First-principles data

SrMg₂I₆, Br incorporated on the I sublattice (Br_I) (next to 2 Mg and 1 Sr) in a sheet, 1 out of 18 by PET-OMAD-S (machine-learned potential) -> substitutional energy -0.54 eV
rhombohedral Ag₃AsO₄ (space group R3c), H incorporated on the O sublattice (H_O) (1-fold site), 1 out of 16 by DFT-PBEsol -> substitutional energy 2.34 eV
Ca3In12Sn (space group P4/mmm), Mg substituting for In (site 3 of 5), 1 in 24 by r2SCAN+rVV10 -> substitutional energy 0.19 eV
tetragonal Nb₄NiAs (space group P4/mcc), Ta incorporated on the Nb sublattice (Ta_Nb), 1 out of 16 by DFT (LDA) (remark: doubtful: it includes the strain energy of another functional's geometry) -> substitutional energy 0.03 eV
cubic Nb₆MnRh (space group Pm3̄), Ir incorporated on the Rh sublattice (Ir_Rh), 1 out of 4 by hybrid DFT (HSE06) -> substitutional energy -0.71 eV
tetragonal MgIn₉Ga₂ (space group P4/mmm), Tl incorporated on the Ga sublattice (Tl_Ga), 1 out of 4 by DFT-PBEsol -> substitutional energy -0.01 eV
monoclinic Zr₂PtSi₂ (space group C2/m), Ti incorporated on the Zr sublattice (Ti_Zr), 1 out of 14 by SevenNet-0 (machine-learned potential) -> substitutional energy 0.46 eV
6R-TaS₂, Si incorporated on the S sublattice (Si_S) (site 3 of 4), 1 out of 16 by r2SCAN+D3(BJ) -> substitutional energy 4.18 eV
hexagonal YCuSi (space group P6₃/mmc), Zn incorporated on the Si sublattice (Zn_Si), 1 out of 8 by r2SCAN+SOC (remark: doubtful: it includes the strain energy of another functional's geometry) -> substitutional energy 1.44 eV
tetragonal In₇P₅As₂ (space group I4̄m2), Zn incorporated on the In sublattice (Zn_In) (site 2 of 4), 1 out of 14 by DFT (r2SCAN) -> substitutional energy 0.83 eV
ZnIn₂Se₄, Cu incorporated on the Zn sublattice (Cu_Zn) in a sheet, 1 out of 4 by DFT-PBEsol -> substitutional energy 1.41 eV
monoclinic YSc₄AlN₆ (space group Cm), S incorporated on the N sublattice (S_N) (next to 1 Al, 3 Sc and 2 Y), 1 out of 12 by WC (remark: doubtful: it includes the strain energy of another functional's geometry) -> substitutional energy 1.75 eV